Within HISS, missing O atom near the interface of a Si4O5N2 film on Si(001) (0.3 Å into the amorphous Si4O5N2 from interface 1, total charge 0, reaction: Si-Si + H2O → Si-OH + H-Si) (remark: one path at one site in one model; an end point may not be fully relaxed; more than one step, with one saddle converged; not checked against measurements) is found to have an energy of the transition state relative to the neutral site alone and H2O in the gas of 1.84 eV.
an O vacancy near the interface of SiO2-on-Si(001) (structure model 2) (1.4 Å into the amorphous SiO2 from interface 1, total charge 0, reaction: Si-Si + H2O → Si-OH + H-Si) was studied in HISS (remark: one path at one site in one model; not checked against measurements), where its energy of the transition state relative to the neutral site alone and H2O in the gas equals 1.30 eV and its energy of the final state relative to the neutral site alone and H2O in the gas equals -1.18 eV.
Within RPBE, regular network Zr-O bond near the interface of a-SiO2 with an a-ZrO2 overlayer (2.1 Å into the amorphous ZrO2 from interface 1, total charge 0, reaction: Zr-O + H2O → Zr-OH + H-O) (remark: one path at one site in one model; the bonds that change differ from those named; an end point may not be fully relaxed; may include a change elsewhere in the stack; more than one step, with one saddle converged; not checked against measurements) is found to have an energy of the transition state relative to the neutral site alone and H2O in the gas of 1.76 eV.
Within RPBE, a regular Hf-O bond near the interface of orthorhombic Hf0.5Zr0.5O2(100) on amorphous SiO2 (0.2 Å into the orthorhombic Hf0.5Zr0.5O2 from interface 1, total charge 0, reaction: among the atoms of Hf-O + H2O, a step that breaks Hf-O, O-Si and O-H and forms O-H) (remark: one path at one site in one model; a more direct path may be much lower; not checked against measurements) is found to have an energy of the transition state relative to the neutral site alone and H2O in the gas of 0.49 eV.